We ran PBE+D3(BJ) on an arsenic-on-sulfur substitution (site 7 of 7) in Sn4S7Se in Pm (substituted fraction x = 1/14) and found that its substitution energy is 1.91 eV.
We ran PET-MAD-S 1.6 (machine-learned potential) on Sn2Si3C2Ge3 in R3m and found that its K0 is 86 GPa.
We ran PBE+D3(BJ) on Al2SeS in P63mc and found that its calculated E_gap is 1.21 eV.
We ran DFT (PBE) on the (0 1 0) face of Cs4PdNiSb4 in C2/m (t_film = 11.3 Å) (remark: doubtful: it includes the strain energy of another functional's geometry) and found that its surface energy is 0.20 J/m^2.
When CsRbSnBr2Cl4 in I-4m2 is calculated with DFT-LDA, the calculated E_gap is 1.48 eV.
We ran PW91 on In3Al2BN6 in P31m (remark: doubtful: the cell and its end members may not have kept one structure) and found that its energy relative to the composition-weighted average of InAlN2 and InBN2 in their P3m1 forms is -7.637 meV per atom.
When W3Ru3AlSi2 in P-62m is calculated with DFT (PBE), the ρ is 11.89 g/cc, the mean distance to the closest neighbouring atom is 2.466 Å, the cell parameter a is 6.150 Å, the cell length c is 3.999 Å, the mean bond length at the Si site for 3-fold coordination is 2.315 Å and the mean bond length at the Al site for 3-fold coordination is 2.554 Å.
When GeSb2S2Te2 in R3m is calculated with rev-vdW-DF2, the E_form is -0.20 eV atom⁻¹.
When a bismuth-on-tellurium substitution in Hf2S2SeTe in P3m1 (substituted fraction x = 1/4) is calculated with r²SCAN+D3(BJ), the substitution energy is 1.56 eV.
We ran DFT (PBEsol) on a copper-on-zinc substitution in hexagonal ZnSe (16.7% Cu doping, +2% biaxial strain in the (0001) plane) and found that its cell parameter a is 4.059 Å, its cell length c is 6.412 Å, its mean dopant-site bond length (CN = 4) is 2.405 Å and its relative variation of the volume per atom is -0.830 %.
We ran DFT-LDA on the neutral arsenic vacancy (site 4 of 5) in Ga2In3As5 in Cm (40 atoms per supercell, pure elements as reference) (remark: doubtful: it includes the strain energy of another functional's geometry) and found that its formation energy is 2.70 eV.
We ran revPBE+D3(BJ) on Rb2AgInBr6 in Fm-3m and found that its volume is 33.3 Å³ per atom.